compound  symmetry  functional  worst-axis ρ_0λ [×10⁻¹⁶ Ω m²]
Rh3MgLa2As4  P-4m2  r2SCAN  34.2
TcLaSiN  P4/nmm  r2SCAN  88.2
Ta2TeSe2  C2/m  r²SCAN+rVV10  83.1
BaAu10In  Pmmm  r2SCAN  21.5
TiHfSbAs  P-6m2  r2SCAN  51.2
La2CaBa  P4mm  r2SCAN  98.1
GaZn3O4  I-42m  r2SCAN  27.7
SnZn4Sr2Ge3  P-4m2  r2SCAN  210